Simulation summary

α′-Ga2S3 in Cc, No. 9 by r2SCAN+rVV10 -> minimum eigenvalue of the hole effective-mass tensor 0.55 m₀, effective hole mass m_h* along the direction of largest mass 8.13 m₀, energy separation between the VBM and the opposite-spin valence band edge 0.00 eV, splitting between the top two valence bands at the VBM 0.55 eV